Simulation summary

Compound	System	Method	Remark	Result
O3≡Si• dangling bond near the SiO₂/Si(110) interface	4.3 Å into the amorphous SiO2 from interface 2, total charge 0, reaction: Si-H + H2O → Si-OH + H2	HSE06	one path at one site in one model; may include a change elsewhere in the stack; not checked against measurements	energy of the transition state relative to the neutral passivated site alone and H2O in the gas 1.47 eV; energy of the final state relative to the neutral passivated site alone and H2O in the gas -0.64 eV
AlN	Ir_Al, charge -1, 3 unpaired electrons	HSE06	-	on-site force constant of Ir (softest direction) 9.6 eV/Å²; on-site force constant of Ir (intermediate direction) 9.6 eV/Å²; on-site force constant of Ir (stiffest direction) 11.8 eV/Å²